DFT results

- (10-10) face of AlN with one F adsorbed on each topmost Al site and one H on each topmost N site, etch step *AlF + *NH + HCl(g) → *AlF-Cl + *NH-H (HCl splitting its H-Cl bond over AlF and NH), in-plane cell area of 0.93 nm²: r2SCAN+rVV10 Al-Cl distance at the transition state (a bond that the reaction forms) 2.42 Å, N-H distance at the transition state (a bond that the reaction forms) 1.15 Å, scissile Cl–H bond length in the transition structure 1.67 Å
- an isolated pair of neutral Ti and Ba atoms, lowest electronic state found, head-on collision, by centre-of-mass energy: scalar-relativistic PBE0 (remark: not checked against measurements) distance of closest approach r0 at E = 1 eV 2.143 Å, distance of closest approach r0 at E = 3 eV 1.967 Å, distance of closest approach r0 at E = 10 eV 1.704 Å, distance of closest approach r0 at E = 30 eV 1.438 Å, distance of closest approach r0 at E = 100 eV 1.135 Å, distance of closest approach r0 at E = 300 eV 0.870 Å
- Mo(321) with adsorbed SiH₃F: rev-vdW-DF2 (remark: this method missed its lab check on binding energies; some starts fell apart, so it may be short-lived) G_ads (harmonic), 10 Pa, 200 °C -1.12 eV, G_ads (harmonic), 10 Pa, 300 °C -0.87 eV, G_ads (harmonic), 10 Pa, 400 °C -0.62 eV
- reaction Cu(hfac)2(g) + 2 [AlCl3]2(g) + 4 H2(g) → CuAl2(s) + 2 Al(hfac)Cl2(g) + 8 HCl(g), hfac: hexafluoroacetylacetonate: ωB97M-V with measured sublimation enthalpies and rev-vdW-DF2's formation energy of the solid (remark: this method missed its lab check) ΔH_298K for the reaction 5.66 eV